According to revPBE+D3(BJ), monoclinic Zn₃N₂O₈ in P2₁/c, #14 has a mean atomic volume of 10.1 Å^3/atom.
At the DFT-LDA level, hexagonal Cd₃B₂Si₃C₂ in P6̄m2, #187 shows an electronic DOS in a window of about ±0.2 eV centered on the Fermi energy of 0.260 states/eV per atom.
At the rigid-ion Morse (force field) level, orthorhombic ordered Ba₀.₅Ca₀.₅ZrO₃ in Pmm2, #25 shows a Voigt–Reuss–Hill shear modulus of 93.43 GPa, a Hill Young's modulus EH of 237.0 GPa, a VRH Poisson's ratio of 0.268, an aggregate compressional wave velocity VP of 7.510 km/s, a transverse sound velocity vt of the polycrystalline aggregate of 4.226 km/s and a Debye temperature from elastic constants of 574.5 K.
According to PET-OMat-S (machine-learned potential), Pt3Fe3Co2 in P-4m2 has an elastic stiffness constant C44 of 91.43 GPa, a VRH Poisson's ratio of 0.278, an aggregate compressional wave velocity VP of 4.127 km/s, a transverse sound velocity vt of the polycrystalline aggregate of 2.289 km/s and a Debye temperature from elastic constants of 321.2 K.